Computed values

| Compound | Symmetry | Theory | Bulk resistivity × MFP, c direction [10⁻¹⁶ Ω m²] |
|---|---|---|---|
| Pt2IrMo3 | No. 123 | r²SCAN | 20.00 |